DFT results

formula  symmetry  functional  calculated widest gap near the Fermi level [eV]  calculated gap between filled and empty levels [eV]
SnSi₅  P1  HISS  0.897  0.897